First-principles data

InAl6, (100) surface slab, slab thickness ca. 14 Å, Miller indices {221} referred to the underlying cubic lattice | GGA-PBEsol | average DOS within approximately ±0.2 eV of the Fermi level 0.428 states/eV per atom
HfVO4, (010) film, about 13 Å thick ({110} on the underlying tetragonal axes), with S for the outermost O | DFT-LDA | average DOS within approximately ±0.2 eV of the Fermi level 0.549 states/eV per atom | spin polarisation near the Fermi level 88.67 % | largest atomic spin magnetic moment 0.971 μB
1T-TiSe2, freestanding sheet, 3 monolayers | r2SCAN+D3(BJ) | average DOS within approximately ±0.2 eV of the Fermi level 0.230 states/eV per atom
Au2PbP2 in Cmcm | GGA-PBEsol | average DOS within approximately ±0.4 eV of the Fermi level 0.314 states/eV per atom